Calculated properties

Formula  Symmetry  Functional  Result
Cs2CrBr2Cl4  Fmmm  r2SCAN+U+rVV10  Cr atomic magnetic moment μ(Cr) 2.59 μB; Br atomic magnetic moment μ(Br) -0.20 μB
LaScGa  P4/nmm  DFT (r2SCAN)  La atomic magnetic moment μ(La) 0.22 μB; Sc atomic magnetic moment μ(Sc) 0.30 μB; Ga atomic magnetic moment μ(Ga) -0.09 μB
EuAmZrTiO6  F-43m  r2SCAN+U  Eu atomic magnetic moment μ(Eu) 6.81 μB; Am atomic magnetic moment μ(Am) 6.45 μB; Zr atomic magnetic moment μ(Zr) 0.03 μB; Ti atomic magnetic moment μ(Ti) 0.15 μB
C12H24Ca2N6NiO24  P-1  r2SCAN+U+rVV10  Ni atomic magnetic moment μ(Ni) 1.70 μB
Rb3Sr2CeO6  C2/m  DFT (r2SCAN)  Ce atomic magnetic moment μ(Ce) 0.04 μB
NiTi3V2(PO4)6  R3  r2SCAN+U  Ni atomic magnetic moment μ(Ni) 1.73 μB
Zr2MnFe  P4/mmm  DFT (r2SCAN)  Zr atomic magnetic moment μ(Zr) -0.61 μB; Mn atomic magnetic moment μ(Mn) 3.40 μB; Fe atomic magnetic moment μ(Fe) 2.32 μB
Fe4CoPtSi2  P-4m2  DFT (r2SCAN)  Co atomic magnetic moment μ(Co) 1.40 μB; Pt atomic magnetic moment μ(Pt) 0.22 μB; Si atomic magnetic moment μ(Si) -0.05 μB